Computed values

Q: What does r²SCAN+rVV10 give for a gain peak (mostly the symmetric C-H stretch of CH3 bonded to C) in the infrared difference spectrum (after less before, reacting groups only, field normal to the surface, 20 cm-1 line width) of the step O-HfCl3* + tBuOH → O-HfCl2(OtBu)* + HCl (earlier: HfCl4 binds at O-H and loses Cl as HCl) on α-cristobalite SiO2(101) with 4.9 single silanols per nm² (1.6 nm² cell) (remark: not checked against measurements; the product may have lower forms)?
A: The IR band strength gained per cell, quoted for a single line with the same peak height is 3.4 km/mol.